First-principles data

Task: estimate the DFT-r2SCAN result for In5AlN6 in P3m1.
Answer: unit-cell parameter a 3.470 Å, unit cell dimension c 16.93 Å, crystallographic density D_x 6.441 g cm⁻³ and average distance from each atom to its closest neighbor 2.087 Å

Task: estimate the DFT-r2SCAN result for SiGe in Pmma (at 1 GPa).
Answer: unit-cell parameter a 3.907 Å, length of lattice vector b 3.912 Å, unit cell dimension c 5.519 Å, crystallographic density D_x 3.965 g cm⁻³, average distance from each atom to its closest neighbor 2.376 Å and shortest Ge–neighbor distance in the first coordination shell 2.392 Å